DFT results

When an In atom (neighbours O at 2.03, 2.11, 2.17 and 2.23 Å; H at 2.02 Å; nearest metal In at 3.14 Å; 2.02 Å from the defect) at an O vacancy holding one H (charge +1; as H on metal; the missing O was bonded to 3 In; nearest metals In at 2.1 Å, In at 2.1 Å, In at 2.2 Å, Zn at 2.9 Å and Ga at 3.4 Å) in non-crystalline InGaZnO4 formed by cooling at 3 kelvin per picosecond is calculated with DFT-r2SCAN (remark: not checked against measurements; a learned potential made the glass; without the cell's charged background, about 0.2 eV higher per unit of positive charge; with the core hole its sign may differ), the initial-state In 1s binding-energy shift (relative to its element's mean in the defect-free film) is 0.90 eV and the initial-state In 1s binding-energy shift (relative to the same atom without the defect) is 0.62 eV.